First-principles data

## bare C54-TiSi2(001) versus methylated amorphous SiO2 (a model of SiOCH), with 2.8 Si-CH3 and 1.4 OH per nm², initial uptake of tricarbonyl(2,3-dimethylbutadiene)ruthenium with no inhibitor, precursor at 10 Pa
transition-state theory on rev-vdW-DF2//r²SCAN+rVV10 (no better than guessing on published processes) results
remark: this method missed its lab check on sticking probabilities; first steps on ideal surfaces, not a film's selectivity; one patch of a glass that a learned potential made; the slab has a lower form; the slab may have a lower form; this approach missed its lab check on selectivity; uptake on SiOCH may be too low; uptake on TiSi2(001) may be too high
decimal log of the ratio of uptake rates on TiSi2(001) and on SiOCH at 150 °C: 14.3